Calculated properties

| formula | space group | functional | remark | magnetic moment [μB per atom] |
|---|---|---|---|---|
| palladium dioxide (PdO2) | Pnnm | DFT (r2SCAN) | - | 0.00 |
| Cs2TeO4 | Pnma | DFT (r2SCAN) | - | 0.00 |
| Fe2YNaO6 | Pmn21 | r2SCAN+U | - | 0.80 |
| Bi3ULa2 | C2/m | DFT (PBE) | - | 0.00 |
| Ba2PCl | R-3m | DFT (r2SCAN) | - | 0.00 |
| wolframite-type FeVO4 | P2/c | r2SCAN+rVV10 | - | 0.00 |
| InLi5 | P6/mmm | DFT (r2SCAN) | - | 0.00 |
| P2O2F4 | Cm | r2SCAN+D4 | - | 0.00 |
| FeTcLa2Si2 | P-4m2 | r2SCAN+rVV10 | the magnetic order is undecided | 0.33 |
| BiRa3O3Br3 | P21/m | r2SCAN+rVV10 | - | 0.00 |
| Th3GeO4 | P-3m1 | DFT (r2SCAN) | - | 0.00 |
| Ni3MgNa4O8 | R-3m | DFT (r2SCAN) | the magnetic order is undecided | 0.12 |
| Co2Mn2Si | I41md | r2SCAN+rVV10 | - | 0.00 |
| AlPdTiLi | F-43m | r2SCAN+rVV10 | - | 0.00 |
| In2CaP2 | P63/mmc | DFT (PBE) | - | 0.00 |
| Al4MnW | P6422 | DFT (r2SCAN) | - | 0.50 |